Calculated properties

[GGA-PBEsol] BeZn₃Te₄ (No. 121), +1% biaxial strain in the (001) plane: atomic volume = 26.5 Å³/atom
[rev-vdW-DF2] MgSe (P42/mnm): atomic volume = 28.4 Å³/atom